Calculated properties

According to rVV10, TaSn₂S₄Se₂ in Cm has a unit-cell edge length a of 20.13 angstrom, a b of 3.684 angstrom, a cell parameter along the c axis of 5.925 angstrom, a theoretical density of 5.327 g/cc, an avg. NN distance r_NN of 2.565 angstrom and a β angle of the conventional unit cell of 91.41 °.
At the PET-OMat-S (machine-learned potential) level, cadmium mercury zinc sulfide (CdHg₂Zn₂S₅) in Cm shows an average volume per atom of 24 A^3/atom.
According to DFT (PBEsol), CdHg3ZnSe5 in Imm2 has a heat of formation of -0.4 eV per atom.
At the PET-OMAD-S (machine-learned potential) level, a neutral missing selenium atom (site 1 of 4) in titanium tin tantalum selenide (TiSn₂TaSe₈) in C2/m (24-atom cell, chemical potentials of the pure elements) (remark: doubtful: it includes the strain energy of another functional's geometry) shows an E_form of 1.2 eV.
At the r2SCAN meta-GGA level, a neutral Pd vacancy (site 3 of 5) in ZrPd14Au in P4/mmm (32-atom cell) shows a mean outward displacement of first-shell atoms from the defect site of -0.032 angstrom and a greatest distance moved by any host atom of 0.041 angstrom.
According to r²SCAN+SOC, a phosphorus-for-carbon substitution in SnSi₄CGe₄ in I4̄m2 (substituted fraction x = 1/5) has a density of states N(E) averaged over approximately E_F ± 0.4 eV of 0.142 states/eV per atom.
According to HSEsol, a tantalum-for-titanium substitution (next to 8 Ru) in Ti-Nb-Ru-Al compound Ti₃Nb₂Ru₆Al in Pmm2 (substituted fraction x = 1/6) (remark: doubtful: the average over energy may be far from the value at the Fermi level itself, and can even change the other way) has a density of states N(E) averaged over approximately E_F ± 0.4 eV of 0.310 states/eV per atom.
At the DFT-LDA level, a neutral molybdenum-on-zirconium antisite in zirconium molybdenum germanide (Zr₂MoGe₆) in C222 (periodic cell with 36 atoms) shows a density of states N(E) averaged over approximately E_F ± 0.4 eV of 0.360 states/eV per atom.
At the r²SCAN+D3(BJ)-ATM level, Cs3H2F in Immm (remark: doubtful) shows a directionally averaged hole effective mass (harmonic mean) of 1.204 m0.
According to HSE06 hybrid DFT, a gallium-for-magnesium substitution (site 2 of 2) in Mg₂SnSiAs₄ in I4̄ (substituted fraction x = 1/10) (remark: doubtful: the k-mesh, or the interpolation on it, may be too coarse) has a ΔE_sub of 1.6 eV.
According to HISS+SOC, a (100) slab of calcium platinum oxide (Ca₂PtO₄) in Pbam (14.3 Å thick film) (remark: doubtful: it includes the strain energy of another functional's geometry) has an E_surf of 2.1 J/m².
According to HSE06 hybrid DFT, a (110) slab of Mg-Zn-Ga compound Mg₄ZnGa in P4/mmm (6.9 Å thick film) has a vacuum work function of 3.9 eV.
At the mBEEF level, a (110) slab of Hf-Zr-Co-Ni compound HfZrCoNi in Amm2 (7.6 Å thick film) shows a density of states N(E) averaged over approximately E_F ± 0.2 eV of 0.846 states/eV per atom.
According to HSE06 hybrid DFT, the (10-10) surface of VIrGa in P-62m (12.4 Å film) has a computed electronic band gap of 0.0 eV.
According to MACE-MPA-0+D3(BJ) (machine-learned potential), a (010) slab of rubidium lithium cadmium oxide (RbLiCd₃O₄) in Cm (7.3 Å thick film) has an E_surf of 0.9 J/m².
According to DFT-LDA, Hf3TaS2Te6 in P2/m (remark: doubtful: it includes the strain energy of another functional's geometry) has a heat of formation of -0.9 eV per atom.